gaseous PH2(OiPr), name: isopropoxyphosphine by G0W0@ωB97X-D3(BJ)//ωB97X-D3(BJ) (remark: not checked against measurements) → binding energy of occupied level 12 counted down from the HOMO, degenerate levels counted once 20.8 eV, binding energy of occupied level 13 counted down from the HOMO, degenerate levels counted once 22.8 eV, binding energy of occupied level 14 counted down from the HOMO, degenerate levels counted once 25.1 eV, binding energy of occupied level 15 counted down from the HOMO, degenerate levels counted once 31.6 eV
clean Rh(111) single-crystal surface, ordered monolayer of the phosphonic acid C6H7O3P (R-PO(OH)2 → RPO3* + H2, R = phenyl), 3.22 × 10¹⁴ molecules/cm², 1 per cell by BEEF-vdW on rev-vdW-DF2 geometries (remark: this kind of calculation missed its lab check; such changes were mostly too negative) → work function shift relative to the uncoated surface -0.89 eV
amorphous Ga-Zn oxide (Ga:Zn = 1:1), O atom (neighbours Ga at 1.79 Å (which has 4 O), Zn at 1.92 Å (4 O), Zn at 2.05 Å (5 O); 2.67 Å from the defect) at interstitial H (charge -1; as H on metal; nearest metals Ga at 1.6 Å, Zn at 1.7 Å, Zn at 2.7 Å, Ga at 2.7 Å and Ga at 3.2 Å) by r2SCAN meta-GGA (remark: such values missed their lab check; a learned potential made the glass; usually not the lowest form at this charge; includes a lasting rearrangement of the glass; the sign means little, as η is near 1) → ¹⁷O C_Q -3.94 MHz, EFG asymmetry parameter η 0.93
Al- and Nb-codoped o-HfO₂ (Pca2₁), Al at 6.25% and Nb at 6.25% of the cation sublattice, coherent with the (001) plane of the polar phase at 0% biaxial strain, in its own most stable orientation, one SQS supercell (Hf₂₈Al₂Nb₂O₆₄) by r²SCAN+rVV10 → ECN(O) 3.3, average bond length l_av of O 2.105 Å
alpha-Al₂O₃, complex of a Zn-on-Al substitution and an interstitial Cu atom, charge +1, spin 1/2, about C1 symmetry, nucleus: O with 4 Al at 1.91 to 2.10 Å and 1 Cu at 1.97 Å, 1.97 Å from the atom with the most spin by HSE06 hybrid DFT → ¹⁷O A-tensor eigenvalue of smallest magnitude -17.2 MHz, ¹⁷O A-tensor eigenvalue of intermediate magnitude -17.3 MHz, principal component of A(¹⁷O) with the largest absolute value -56.4 MHz, core contribution to the ¹⁷O Fermi contact term 9.92 MHz
surface reaction Si₃H₈* → SiH₃SiH₂* + SiH₃* over Si-terminated tetragonal MoSi₂(112) pre-covered by 5.6 I atoms per square nanometre, supercell area of 1.24 nm² by r²SCAN+rVV10//rev-vdW-DF2 (remark: the same calculation in rev-vdW-DF2 missed its lab check on clean surfaces' barriers; the barrier may be far too high, as the path may not begin at the reactant's lowest pose; the surface itself rearranges; the layer rearranges into a higher form than its reference, and a lower one may exist; the search may have missed a lower arrangement of the layer; only an estimate, as no saddle converged) → apparent activation energy relative to the gas-phase reactant 2.25 eV, ΔE_TS relative to the clean surface (gas-phase reference for both) 2.28 eV
hafnon (HfSiO₄), Ni-on-Si substitution, chemical potentials referenced to the elemental phases by r²SCAN with HSE06 band edges (remark: not checked against measurements) → energy of defect formation with the Fermi level at the gap centre 6.95 eV, most stable charge state with the Fermi level at midgap -1 e
breakdown of CH₂CCCCH already adsorbed on Co/Si-terminated CoSi₂(110) into CH₂CCC* and CH* by rev-vdW-DF2 (remark: the surface itself rearranges) → d(C–C) at the saddle point for the bond being cleaved 2.39 Å, magnitude of the imaginary frequency at the transition state in the rigid-slab approximation 193 cm^-1, net Bader charge on the adsorbate in the activated complex -3.25 e, ΔZPE‡ (forward) -0.09 eV
zinc-blende InP (F4̄3m, no. 216), interstitial Au atom, q = +1, defect density 1×10²⁰ cm⁻³, without phonon-carrier scattering by HSE06 (partly with r²SCAN force constants) + T-matrix and Boltzmann transport (remark: the same calculation in r2SCAN missed its lab check on dopants that give free carriers; the defect's scattering is probably a little low; rough, as an atom is too loosely held to be harmonic) → κ_lat at 300 K with defect-induced IFC changes alone (defect mass set to zero) 22.1 W m⁻¹ K⁻¹
wurtzite GaN (P63mc), B on Ga's site next to Mn on Ga's site, charge -1, C1 symmetry, local vibrational mode: the 5th highest of 7, in a phonon gap by r2SCAN meta-GGA (remark: its lab check passed, but had no case like this) → ¹¹B→¹⁰B isotope shift of the harmonic frequency for the defect's B atom 4.3 cm^-1
a-GaZnO (Ga:Zn = 5:1), O atom (neighbours Ga at 1.81 Å (which has 4 O), Ga at 1.82 Å (4 O), Zn at 2.07 Å (4 O); 3.41 Å from the defect) at an O vacancy (charge 0; the missing O was bonded to 2 Ga and 1 Zn; nearest metals Ga at 1.2 Å, Ga at 1.6 Å, Zn at 2.5 Å, Ga at 3.1 Å and Ga at 3.3 Å) by HSE06 on r²SCAN geometries (remark: such values missed their lab check; a learned potential made the glass) → ¹⁷O C_Q -5.74 MHz, EFG asymmetry parameter η 0.68
Pd in place of one Ni atom 1.7 Å below the ferromagnetic Ni(100) surface by rev-vdW-DF2 (remark: this method missed its lab check on pure metals) → Pd_Ni defect formation energy (μ_Pd from solid Pd, μ_Ni from ferromagnetic bulk Ni) 0.30 eV, segregation energy relative to the equivalent site 5.2 Å below the surface (negative if this site is favored) 0.06 eV
F on N's site with added H near the interface of Al2O3 on GaN(0001), interface 1 (Al₂O₃ on Ga-polar GaN(0001)), 0.4 Å into the GaN by r2SCAN meta-GGA (remark: one site in one model; a metastable level in HSE06; includes a wider rearrangement of the stack; the same calculation in HSE06 missed its lab check) → trap energy E_T − E_V for the 0/-1 transition, with respect to the GaN valence band 1.99 eV
TaN (P6̄2m, no. 189), V_N–He complex by r²SCAN+rVV10 on rescaled r²SCAN geometries (remark: not checked against measurements) → log10 of the vacancy concentration per host atom required to trap 50% of the He at 100 °C -15.1, log10 of the vacancy concentration per host atom required to trap 50% of the He at 400 °C -8.5, log10 of the vacancy concentration per host atom required to trap 50% of the He at 800 °C -5.5
monoclinic HfO₂(1̄11), initially bare, with O replaced by S at 5.3 per nm², recoil ejection of HfS from the surface, outward-normal kick to the whole HfS group incl. shared ligands, 3 Hf-O, 2 Hf-S and 1 S-Hf bonds to the surface, Hf 1.44 Å below the highest atom, 1.31 nm² cell, 0 K by r2SCAN meta-GGA (remark: not checked against measurements) → unrelaxed removal energy of neutral HfS (all atoms fixed) 14.94 eV
Mo(110), with half a layer of O in threefold hollows (2×1), surface O atom (bonded to 3 Mo, and to Hf of the adsorbate; 0.1 Å above the adsorbate-free surface's top heavy atom; one of 2 alike) beside intact adsorbed Hf(NEtMe)4, coverage 0.55 per nm² by RPBE ΔSCF on r²SCAN+rVV10 geometries (remark: its lab check passed, but had no case like this; at best metastable, as a reacted form is lower) → O 1s core-level binding energy (CLBE, Fermi-level reference, aligned to one measured peak) 530.59 eV
Al₃Sc (Pm3̄m, no. 221), Y in solid solution, chemical potentials bounded by the elemental phases or spontaneous vacancy formation, competing compounds not considered by optB86b-vdW on r²SCAN geometries (remark: the same calculation in r2SCAN missed its lab check; this route is in doubt) → equilibrium activation energy for diffusion by the Al vacancy mechanism, relative to its most stable site (Al-rich limit) 5.64 eV, equilibrium activation energy for diffusion by the Al vacancy mechanism, relative to its most stable site (Sc-rich limit) 2.44 eV
diffusion of the N self-interstitial along the Σ17 (410)[001] symmetric tilt grain boundary in rock-salt TiN by DFT (PBEsol) (remark: not checked against measurements; may depend on the cell's width) → migration energy barrier in the [14̄0] direction 3.48 eV, minimum migration barrier over directions, relative to the bulk value 0.04 eV, migration barrier in the easiest direction minus the bulk's, plus the segregation energy -4.15 eV
Al:ZrO₂ in the antipolar Pbca phase, 12.5 cation% Al, with compensating V_O on 3.12% of O sites, coherent with the (111) plane of the polar phase at -2% biaxial strain, in its own most stable orientation, one SQS supercell (Zr₂₈Al₄O₆₂) by r²SCAN+rVV10 → mean net Bader charge of Al 2.59 e, mean net Bader charge of Zr 2.68 e, mean net Bader charge of O -1.38 e
the product complex of the gas-phase silylation Zn(C2H5)2 + Si2Cl6 → Zn(SiCl3)(C2H5) + SiCl3CH2CH3, singlet by PW6B95-D3(BJ)//ωB97X-D3(BJ) (remark: not checked against measurements) → enthalpy relative to the separated reactants at 298 K -109.8 kJ/mol
uncovered (110) face of tungsten, C atom (bonded to H and 2 C, and to 2 W of the surface) of intact adsorbed Ru(EtCp)2, surface coverage 0.88 nm⁻² by RPBE ΔSCF on r²SCAN+rVV10 geometries (remark: not checked against measurements; partly dissociated, with a bond stretched by over 18%) → ΔE_B(C 1s) after adding the work function Φ of the adsorbate-free surface, relative to C bound to H, 2 C and Ru in gaseous (EtCp)2Ru (1.43, 1.43 and 2.18 Å from its non-H neighbors) -0.63 eV
zinc-blende GaP (F-43m), Sr on Ga's site by r2SCAN meta-GGA → d_NN(Sr–P) at q = +1 2.78 Å, Sr displacement from the ideal lattice site, charge state +1 1.09 Å, d_NN(Sr–P) at q = 0 2.71 Å, Sr displacement from the ideal lattice site, charge state 0 0.91 Å, d_NN(Sr–P) at q = -1 2.73 Å, Sr displacement from the ideal lattice site, charge state -1 0.81 Å
gas-phase dissociation Hf(NMe2)3(O2CH) → Hf(NMe2)2(O2CH) + NMe2 by ωB97M-V//ωB97X-D3(BJ) (remark: not checked against measurements) → D_0 4.22 eV
Pb2ZrTiO6 (R3m), Rh on Ti's site, with the pure elements as reservoirs by HSE06 hybrid DFT (remark: a hybrid suits this metal reservoir poorly; not checked against measurements) → defect formation energy of the -3 charge state for E_F at the valence band edge 15.67 eV
polar orthorhombic Hf₀.₅Zr₀.₅O₂(111) thin film (space group Pca2_1) with iridium (111) top and bottom electrodes shorted together, 6 cation planes thick, ordered alloy, fcc Ir strained to fit the film, abrupt single-domain model, polarization counted from cubic fluorite, polarized from bottom to top, with one O vacancy just under cation plane 6 from the bottom (by its place in the cubic fluorite), on a site that is fourfold in the bulk, one per 45 Å², neutral cell, planes counted from the interface that the polarization points away from by r²SCAN+rVV10 (remark: not checked against measurements) → cation ⟨q_Bader⟩ in cation layer 1 2.60 e, cation ⟨q_Bader⟩ in cation layer 2 2.67 e, cation ⟨q_Bader⟩ in cation layer 3 2.67 e, cation ⟨q_Bader⟩ in cation layer 4 2.67 e, cation ⟨q_Bader⟩ in cation layer 5 2.66 e, cation ⟨q_Bader⟩ in cation layer 6 2.47 e
one Ir adatom at the A step of Re(0001), the step with a square microfacet by RPBE (remark: the same calculation in r2SCAN+rVV10 missed its lab check on barriers) → hop barrier on the terrace at the top of the step 0.636 eV, barrier to adatom hopping along the ascending step edge, on the lower terrace side 1.316 eV, interlayer hopping barrier E_a, upper step edge → lower terrace 0.877 eV, E_ES (hopping), descent saddle relative to terrace saddle -0.034 eV, step-down diffusion barrier via atomic exchange, relative to the upper-edge site 0.818 eV, additional step-edge barrier for exchange descent, taken as descent saddle energy minus terrace saddle energy -0.093 eV
NH₂ on PF₃-precovered Ru(0001) (2.9 PF₃/nm²), supercell area of 1.02 nm² by rev-vdW-DF2 (remark: this method missed its lab check on clean surfaces) → formation energy relative to NH₃(g) and H₂(g) -0.82 eV, adsorption energy difference from the bare surface (positive if weaker) -0.07 eV
Pd₂Si (P6̄2m, no. 189), Sb-on-Si substitution, most favorable crystallographically distinct site by r2SCAN meta-GGA (remark: not checked against measurements) → dissolution energy of Sb with elemental bulk Sb and Si as reference states 0.75 eV
Hf(CH2) adsorbed on Si-terminated HfSi(210) (axes b < c < a) by rev-vdW-DF2 → net adsorbate charge (Bader partitioning of the electron density) 0.18 e, ΔΦ_ads at an area of 1.07 nm² per adsorbate -0.38 eV, highest-frequency harmonic mode of the adsorbate 3022 cm^-1
reaction NiCp2* → Ni(Cp)* + (Cp)* on Ni/Si-terminated NiSi(111) precovered with 3.9 I per nm², supercell area of 1.54 nm² by rev-vdW-DF2 (remark: this method missed its lab check on clean surfaces' barriers; the layer rearranges into a higher form than its reference, and a lower one may exist; DFT didn't follow the whole path; the clean surface's value is doubtful) → ΔE_TS relative to the clean surface (gas-phase reference for both) 0.30 eV
GaF₃(011̄2) surface at a six-coordinate site, reaction Ga* + F* + CH3OH(g) → Ga(OCH3)* + HF(g) at a top Ga atom (originally bonded to 6 F), 2.01 nm² supercell by rev-vdW-DF2//r²SCAN+rVV10 (remark: not checked against measurements; a state may be metastable) → reaction energy of the ligand's uptake -0.27 eV
TaC (Fm-3m), free-standing 2.97 nm thick (111) film, 23 atomic layers, both faces Ta-terminated by r2SCAN meta-GGA → relaxed interlayer distance between layers 1 and 2 from the top 1.136 Å, relaxed interlayer distance between layers 2 and 3 from the top 1.307 Å, relaxed interlayer distance between layers 3 and 4 from the top 1.320 Å